Within SevenNet-l3i5 (machine-learned potential), V substituting for Ti (site 2 of 3) in TiSiC2 [P3m1] (1 in 9) is found to have a substitution energy of 0.39 eV.

Experiment gives WSe2 (P63/mmc) a band gap of 1.2 eV (2H, bulk, indirect). Within HSE06@PBE, 2H-tungsten(IV) selenide is found to have a calculated max. energy gap near E$_{F}$ of 1.429 eV and a calculated energy gap between occupied and unoccupied states of 1.429 eV.

Sn on the vanadium site (Sn$_{\mathrm{V}}$) in Hf$_{2}$TiVN$_{4}$ [P2/m] (site fraction 1/4) was studied in r²SCAN, where its average DOS within approximately ±0.4 eV of the Fermi level equals 0.312 states/eV per atom, its spin polarisation near the Fermi level equals -7.71 %, its total magnetic moment per cell equals 0.873 Bohr magnetons and its highest spin moment of any atom equals 1.792 Bohr magnetons.

Within GGA-PBEsol, AuSb2 [Pa-3] is found to have an average DOS within approximately ±0.4 eV of the Fermi level of 0.410 states/eV per atom.

SnCSi$_{6}$ [P-42m] was studied in LDA, where its average DOS within approximately ±0.4 eV of the Fermi level equals 0.201 states/eV per atom and its E$_{mix}$ (ref. SnSi$_{3}$ and CSi$_{3}$, both P-4m2) equals 114.6 meV/atom.

Within GGA-PBEsol, a sheet of FePS3 is found to have a magnetic moment per atom of 0.61 μB/atom.

A 2D sheet of platinum disulphide [P-3m1] (2-layer slab) was studied in PBE+D3(BJ), where its VBM depth below vacuum equals 5.51 eV.

Within LDA, GaAl$_{4}$P$_{4}$As (010) [Cm] (5.9 Å thick film) (remark: doubtful: it includes the strain energy of another functional's geometry) is found to have a surface formation energy of 1.08 J/m2.

W$_{2}$S$_{3}$Se [Cm] was studied in HSE06@PBE, where its calculated minimum direct band gap equals 2.043 eV.

FeNiZnSn (110) [P4mm] (6.4 Å thick film) was studied in GGA-PBE, where its surface formation energy equals 0.72 J/m2.

Within rVV10, SnGe$_{2}$SeTe$_{2}$ [P3m1] is found to have a calculated max. energy gap near E$_{F}$ of 0.489 eV and a calculated energy gap between occupied and unoccupied states of 0.489 eV.

A 2D sheet of WMoSe$_{3}$Te [C2/m] (2-layer slab) was studied in rev-vdW-DF2, where its electron affinity equals 3.86 eV.

Within GFN1-xTB (tight binding), AlGaAs$_{2}$ [Cm] is found to have a VRH shear modulus G of 29.58 GPa, a VRH Young's modulus of 76.46 GPa and an E$_{mix}$ (ref. GaAs and AlAs, both P63mc) of -29.2 meV/atom.

Within PET-OMat-S (machine-learned potential), tr6-calcium disilicide (11-20) (7.7 Å thick film) is found to have a surface formation energy of 0.87 J/m2.

Within GGA-PBEsol, Mn2ZnAl [P4/mmm] is found to have a cell length a of 2.704 angstrom, a c lattice constant of 6.972 angstrom, a density of 6.585 g/cc, a mean nearest-neighbor separation of 2.586 angstrom and a minimum interatomic distance of 2.585 angstrom.

The (010) surface of Ta2NbN3 [Amm2] (7.3 Å film) was studied in r²SCAN, where its calculated band gap equals 0.00 eV.

PdPt$_{3}$S$_{3}$Te [Pm] was studied in GGA-PBEsol, where its E$_{form}$ equals -0.33 eV per atom.

A (0001) thin film of elemental bismuth (approx. thickness 8 Å, In instead of the outermost Bi) was studied in WC, where its average DOS within approximately ±0.2 eV of the Fermi level equals 0.544 states/eV per atom.

Measurements on Al2O3 (phase not stated) find a mean surface energy of 0.905 J/m² (face). Within rigid-ion Morse (force field), aluminum(III) oxide (010) [Pbcn] (4.8 Å thick film) is found to have a surface formation energy of 3.04 J/m2.

Ti on the Hf site (TiHf) in C15 HfW$_{2}$ (site fraction 1/8) was studied in GGA-PBE, where its cell length a equals 7.600 angstrom, its mean dopant-site bond length (CN = 16) equals 3.176 angstrom and its ΔV/V (per-atom volumes) equals -0.676 %.

Within GGA-PBEsol, a neutral Se-on-S antisite in Zn2SSe [P-4m2] (32-atom cell, from the pure elements) is found to have a formation energy of 0.29 eV.

In the lab, bulk FeSe2 (Pnnm) shows a band gap of 0.9 eV. Within HSE, marcasite-type iron diselenide (010) [Pnnm] (14.5 Å thick film) (remark: doubtful) is found to have a calculated band gap of 0.66 eV.

Within r2SCAN+D3(BJ), a 2D sheet of Hf$_{2}$SSe$_{3}$ [Pm] (2-layer slab) (remark: doubtful) is found to have an electron affinity of 5.02 eV.

PbGeSe$_{2}$ [I4$_{1}$/amd] was studied in r²SCAN (remark: doubtful: it includes the strain energy of another functional's geometry), where its E$_{form}$ equals -0.35 eV per atom.

HfWO$_{4}$ (010) [Cmmm] (10.5 Å thick film) was studied in CHGNet 0.3.0 (machine-learned potential), where its surface formation energy equals 0.66 J/m2.

Within GGA-PBEsol, a (101) thin film of NiFe (approx. thickness 10 Å, Mn instead of the outermost Fe) is found to have an average DOS within approximately ±0.2 eV of the Fermi level of 0.824 states/eV per atom, a spin polarisation near the Fermi level of -33.35 % and a highest spin moment of any atom of 3.256 Bohr magnetons.

Neutral Pb on the Te site (PbTe) in rock-salt lead monotelluride [Fm-3m] (32-atom host supercell, Te-rich regime) was studied in SevenNet-0 (machine-learned potential), where its formation energy equals 2.19 eV.

Zn on the In site (ZnIn) in InAlS$_{3}$ [R32] (site fraction 1/6) was studied in GGA-PBE, where its cell length a equals 6.353 angstrom, its c lattice constant equals 17.02 angstrom, its mean dopant-site bond length (CN = 6) equals 2.589 angstrom and its ΔV/V (per-atom volumes) equals -1.436 %.

Within TPSS, Ge on the P site (GeP) in InAlPSb [R3m] (site fraction 1/7) (remark: doubtful: it includes the strain energy of another functional's geometry) is found to have a substitution energy of 1.34 eV.

In the lab, Ag (Fm-3m) shows a mean surface energy of 1.14 J/m² (crystal-vapour). metallic silver (0001) [R-3m] (14.6 Å thick film) was studied in rev-vdW-DF2, where its surface formation energy equals 1.03 J/m2.

titanium orthosilicate [Cmmm] was studied in SevenNet-l3i5 (machine-learned potential), where its volume per atom equals 9.3 Å3/atom.

tungsten mononitride (10-10) [P6$_{3}$mc] (10.0 Å thick film) was studied in GGA-PBE, where its average DOS within approximately ±0.4 eV of the Fermi level equals 0.598 states/eV per atom.